crystal  symmetry  system  method  result  lab value
wurtzite GaN  -  -  DFT-r2SCAN  a-axis lattice constant 3.183 Å; c lattice constant 5.184 Å; theoretical density 6.114 g/cc; ⟨dNN⟩ 1.946 Å; average distance between Ga and its 4 nearest neighbours 1.947 Å  a = 3.18, c = 5.166 Å (300 K), density = 6.1 g/cm³ (hexagonal, 293 K)
In4As2NP  No. 8  -  DFT-r2SCAN  a-axis lattice constant 15.07 Å; unit cell dimension b 4.090 Å; c lattice constant 7.067 Å; theoretical density 5.627 g/cc; ⟨dNN⟩ 2.393 Å; β angle of the conventional unit cell 117.6 °  -
PbCd3Se2Te2  No. 38  -  DFT-r2SCAN  a-axis lattice constant 4.480 Å; unit cell dimension b 10.12 Å; c lattice constant 11.52 Å; theoretical density 6.085 g/cc; ⟨dNN⟩ 2.740 Å  -
MgPbSn2Te4  No. 10  biaxial ε∥ = +3%, (001) plane  DFT-r2SCAN  a-axis lattice constant 7.950 Å; unit cell dimension b 4.613 Å; c lattice constant 7.596 Å; theoretical density 6.227 g/cc; ⟨dNN⟩ 3.147 Å; shortest bond length from Pb to its first coordination sphere 3.220 Å  -
Sc3AsS2Se4  No. 8  uniaxial strain ∥ [010]: +2.25%  r²SCAN+D3(BJ)  a-axis lattice constant 18.51 Å; unit cell dimension b 3.828 Å; c lattice constant 6.525 Å; theoretical density 4.269 g/cc; ⟨dNN⟩ 2.542 Å; shortest bond length from As to its first coordination sphere 2.411 Å  -
Ba2AuN  No. 166  -  DFT-HSE06  a-axis lattice constant 4.066 Å; c lattice constant 23.98 Å; theoretical density 7.048 g/cc; ⟨dNN⟩ 2.940 Å  -
CdZnSnSe4  I-4  -1% biaxial strain in the (001) plane  DFT-r2SCAN  a-axis lattice constant 5.783 Å; c lattice constant 11.40 Å; theoretical density 5.335 g/cc; ⟨dNN⟩ 2.507 Å; shortest bond length from Zn to its first coordination sphere 2.469 Å; distance from Zn to its farthest first-shell neighbor 2.469 Å  -
ordered Sr0.2Ca0.8S  No. 12  -  DFT-r2SCAN  a-axis lattice constant 13.53 Å; unit cell dimension b 4.077 Å; c lattice constant 9.996 Å; theoretical density 2.826 g/cc; ⟨dNN⟩ 2.845 Å; β angle of the conventional unit cell 119.5 °  -